crystal  symmetry  system  theory  remark  heat of formation [eV per atom]
Co₂NiCu  No. 10  -  SevenNet-l3i5 (machine-learned potential)  -  0.05
RhNiCu  No. 44  -  PET-OMat-S (machine-learned potential)  -  0.08
CoRh  No. 123  3:3 superlattice  GGA-PBE  -  0.05
ErAu  No. 63  -  PET-OMat-S (machine-learned potential)  -  -0.92
Ti₂Ta₂CN  No. 35  2:2 superlattice  PET-OMat-S (machine-learned potential)  -  -0.88
Ga₃AlSb₂As₂  No. 25  2:2 superlattice  GGA-PBEsol  -  -0.20
Ba₂Ag₂BiAs  No. 187  1:1 superlattice  GGA-PBEsol  -  -0.71
ordered EuS₀.₅Te₀.₅  No. 123  -  GGA-PBEsol  -  -1.86
AlInGa₂SbAs₃  No. 156  3:3 superlattice  PBE+D3(BJ)  doubtful: it includes the strain energy of another functional's geometry  -0.18
ordered Zr₀.₅Ti₀.₅Si  No. 31  -  AM05  doubtful: it includes the strain energy of another functional's geometry  -0.94
InAlPSb  No. 156  -  GGA-PBE  -  -0.22
TiMoSeS  No. 156  -  r²SCAN  -  -0.79
La₂Te₂BrCl  No. 14  2:2 superlattice  GGA-PBE  -  -1.90
Ru₄CuNi  No. 164  1:1 superlattice  revPBE  doubtful: it includes the strain energy of another functional's geometry  0.20
SnSe2  -  sheet  r²SCAN  doubtful: it includes the strain energy of another functional's geometry  -0.41
Cd₄BiAsCl₂  No. 156  1:1 superlattice  r²SCAN  doubtful: it includes the strain energy of another functional's geometry  -0.39
ordered Mg₀.₅Zn₀.₅O  No. 123  -  SevenNet-l3i5 (machine-learned potential)  -  -2.00
CoCuAl  No. 156  -  SevenNet-0 (machine-learned potential)  -  -0.08
TaNbC  P3m1  -  SCAN  -  -0.61
NbWMo  Fmm2  -  GGA-PBE  doubtful: it includes the strain energy of another functional's geometry  -0.04
Ta₂CuAgS₄  No. 156  2:2 superlattice  MACE-MPA-0 (machine-learned potential)  -  -0.75
Hg₄TeSSe₂  No. 156  1:1 superlattice  GGA-PBE  doubtful: it includes the strain energy of another functional's geometry  -0.14
NbTe₄  No. 124  -  rSCAN  doubtful: it includes the strain energy of another functional's geometry  -0.36
In₃GaTe₂Se₂  No. 156  -  r2SCAN+D3(BJ)  -  -0.50